Formula; Space group; Theory; States at the Fermi level [per eV per atom]
Au4LaSi2; No. 65; r2SCAN; 0.31
Cu3Ca4Sb8; No. 115; r2SCAN+rVV10; 0.48